Calculated properties

Within RPBE//r2SCAN+rVV10, the reaction SiH(NMe2)3 → SiH(NMe2)2* + NMe2* (dissociative adsorption) on unpassivated Ge(100) p(2×2) surface with buckled dimers (surface cell area 1.28 nm²) (remark: not checked against measurements) is found to have a binding energy before reaction (negative if bound) of 0.57 eV, a reaction energy relative to the separated reactants of 0.37 eV and an energy of the product at the best site found, relative to the separated reactants of 0.28 eV.

The etch step (*O)SiF3 + CF3(g) → *O• + SiF3(CF3)(g) (CF3• breaking the last Si-O back bond, from the Si side; once the site has reacted with 2 HF) on α-cristobalite SiO2(101) surface with a coverage of 4.9 F/nm² (1.63 nm² supercell) was studied in HSE06-D3(BJ)//r2SCAN+rVV10 with a ωB97M-V cluster correction (remark: not checked against measurements), where its binding energy of the reactant to the surface (negative if bound) equals -0.11 eV, its relative energy of the separated products (separated reactants = 0) equals 2.61 eV, its energy of the adsorbed products relative to the separated reactants equals 2.23 eV and its E_des of the gaseous product equals 0.38 eV.

Within r2SCAN+rVV10, the reaction Si-H* + Zr(NMe2)4 → Si-Zr(NMe2)3* + HNMe2 (ligand exchange on a hydrogen-ended surface) on H-passivated Si(111) with a single H on every outermost Si atom (1.15 nm² surface cell) (remark: not checked against measurements) is found to have an initial-state adsorption energy ΔE_ads (negative if energetically favourable) of -0.62 eV, a ΔE from infinitely separated reactants to infinitely separated products of -0.23 eV, a ΔE (separated reactants → adsorbed products, before desorption) of -0.57 eV and a ΔE_des (gaseous product) of 0.34 eV.

Within r2SCAN+rVV10, the reaction SiH(NMe2)3 → SiH(NMe2)2* + NMe2* (dissociative adsorption) on bare β-Si3N4(0001) (1.50 nm² cell) (remark: not checked against measurements) is found to have an initial-state adsorption energy ΔE_ads (negative if energetically favourable) of -3.96 eV, a reaction energy relative to the separated reactants of -2.72 eV and a reaction energy referenced to the separated reactants, for the most favourable site found of -4.97 eV.